Q: What does LDA + Kubo-Greenwood on PBEsol geometries give for randomly distributed substitutional Ti on Si sites in TiSi (Pnma) (3.1 per 100 lattice sites, or 6% of the Si sites, begun with parallel moments, atoms at rest, averaged over directions) (remark: may be somewhat high, as the method gives the perfect crystal a resistivity too; the host has few or slow carriers, so it may be off severalfold; relaxed without spin)?
A: The residual electrical resistivity of the up-spin subband alone (initial moments taken as spin up) is 310 micro-ohm cm and the single-spin-channel residual resistivity ρ0 (spin antiparallel to the initial magnetisation) is 310 micro-ohm cm.

Task: estimate the r2SCAN + Kubo-Greenwood on PBEsol geometries result for Ni lattice sites left vacant at random in AlNi3 (Pm-3m) (12.0 per 100 lattice sites, or 16% of the Ni sites, begun with parallel moments, atoms at rest, averaged over directions) (remark: over 15% unsure, as the sampled cells differ; spin-orbit coupling, which is left out, would probably raise it; any ferromagnetism of this host is weak, and may not be real; a cell changed shape, which a film might not allow; this functional tends to overestimate metals' moments).
Answer: residual electrical resistivity of the up-spin subband alone (initial moments taken as spin up) 100 micro-ohm cm and single-spin-channel residual resistivity ρ0 (spin antiparallel to the initial magnetisation) 190 micro-ohm cm